According to HSE06 hybrid DFT, orthorhombic RbV2SbO8 in Pnma has a calculated VBM–CBM gap of 4.57 eV. According to r²SCAN+U, triclinic Cu3RhF8 in P1 has an electric field gradient (EFG) V_zz at rhodium nuclei of -3.18 ×10²¹ V/m² and an EFG asymmetry parameter η at the Rh site of 0.79. At the r²SCAN+U level, monoclinic Rb8Fe2O7 in P21/c shows an electric field gradient (EFG) V_zz at iron nuclei of 3.93 ×10²¹ V/m² and an EFG asymmetry parameter η at the Fe site of 0.29. At the r²SCAN+rVV10 level, trigonal LiScTeSe in P3m1 shows a formation enthalpy of -1.55 eV atom⁻¹. According to r2SCAN meta-GGA, trigonal AgHgRhF6 in P-31c has a ⟨q_Bader⟩(Ag) of 0.86 e, a ⟨q_Bader⟩(Hg) of 1.31 e, a ⟨q_Bader⟩(Rh) of 1.67 e and a ⟨q_Bader⟩(F) of -0.64 e. According to r²SCAN+rVV10, Bi2IrS4Br in C2/m has an electron m* (∥ b) of 0.43 mₑ, a m_e* (2° from [101]) of 0.46 mₑ and a m_e* (5° from [10−1]) of 0.59 mₑ. According to r2SCAN meta-GGA, monoclinic Na2AuNpO6 in C2/m has a convex hull distance ΔE_hull of 31 meV atom⁻¹, a crystal binding energy relative to isolated atoms of 4.59 eV atom⁻¹, a crystal density of 6.75 g cm⁻³ and a DFT+SOC formation energy of -1.943 eV atom⁻¹. At the r²SCAN+rVV10 level, monoclinic C14H17NO3 in Cc shows an average QTAIM atomic volume of C of 9.5 Å3, an average QTAIM atomic volume of H of 5.9 Å3, an average QTAIM atomic volume of O of 17.3 Å3 and an average QTAIM atomic volume of N of 13.6 Å3.